1. Be1 S5 Zn4 (space group I-4m2, tetragonal), (100) facet, 5.6 Å film: PBEsol theoretical Eg 1.97 eV
2. HfTiMoPd (space group P4mm), (110) surface, 9.1 Å film: HSE06 theoretical Eg 0.00 eV